DFT results

manganese mononitride in Cccm by r2SCAN => volume 10.8 Å³ per atom
cesium strontium bromide in Pnma by PBE => volume 41.2 Å³ per atom
Na2BeGe3 in Pmma by r2SCAN+rVV10 => density 3.57 g/cm³, cohesive energy 3.14 eV/atom, states at Fermi level 0.10 per eV per atom
Cl$_{7}$Na$_{3}$Th in P6$_{3}$mc, compare: mixture by RPBE => volume in RPBE 29.65 Å³ per atom, formation energy in RPBE -1.926 eV per atom